DFT results

3C-silicon carbide, In incorporated on the C sublattice (In_C), defect charge +2, spin moment 3 μB, concentration 1·10²⁰ cm⁻³, RTA solution at T = 300 K, neglecting scattering by free electrons and holes
functional: PBEsol (partly with r2SCAN force constants) + T-matrix and Boltzmann transport
remark: the same calculation in r2SCAN missed its lab check on dopants that give free carriers; the defect's scattering is probably a little low; leaves out scattering by the defect's spin or reorientation; may not be converged in the phonon mesh; from a small supercell, whose images affect the defect strongly
cut-off frequency below which phonon modes account for 50% of the lattice heat conduction: 4.5 THz
MFP below which phonons contribute 50% of the lattice thermal conductivity: 210 nm